| formula | system | theory | remark | result |
|---|---|---|---|---|
| a-SiO₂ with an OH site density of 4.1 sites/nm² | reaction O-H* + RuCpEt(CO)2 → O-Ru(C5H5)(CO)2* + C2H6 (RuCpEt(CO)2 = dicarbonyl(cyclopentadienyl)(ethyl)ruthenium) at a full inhibitor layer of acetic acid (bound by AcOH + OH* → C2H3O2* + H2O; 3.4 per nm²), 1.45 nm² cell | r2SCAN+rVV10 | a spectator ligand has slipped on or left its metal; an unconfirmed saddle; one patch of a glass that a learned potential made; the slab has a lower form | Bader charge of the reacting O atom at the transition state -1.46 e; Bader charge of the reacting H atom at the transition state 0.48 e; Bader charge of the reacting Ru atom at the transition state 1.02 e; Bader charge of the reacting C atom at the transition state -0.36 e |
| a-HfO₂ with an OH site density of 6.7 sites/nm² | reaction O-H* + Y(MeCp)3 → O-Y(MeCp)2* + MeCpH (Y(MeCp)3 = tris(methylcyclopentadienyl)yttrium) at a full inhibitor layer of butanethiol (bound by BuSH + OH* → C4H9S* + H2O; 3.3 per nm²), 1.19 nm² cell | r2SCAN+rVV10 | a spectator ligand has slipped on or left its metal; a surface atom is drawn up, over an unknown barrier; an unconfirmed saddle; one patch of a glass that a learned potential made | Bader charge of the reacting O atom at the transition state -1.25 e; Bader charge of the reacting H atom at the transition state 0.38 e; Bader charge of the reacting Y atom at the transition state 2.02 e; Bader charge of the reacting C atom at the transition state -0.22 e |
| amorphous Al₂O₃ with 7.2 OH per nm² after the reaction O-H* + CoCp2 → O-Co(C₅H₅)* + CpH | reaction Co(C5H5)* + H2 → CoH(C5H5)* + H* (with that H on an atom that held the fragment), 1.11 nm² cell | r2SCAN+rVV10 | one patch of a glass that a learned potential made; the precursor's own reaction is doubtful; the reference surface isn't in its lowest form; the slab has a lower form | Bader charge of the reacting O atom at the transition state -1.56 e; Bader charge of the reacting Co atom at the transition state 0.80 e |